{"compound": "LaBiScAlO6", "space_group": "P42/m", "method": "DFT (PBEsol)", "computed band gap [eV]": 2.22}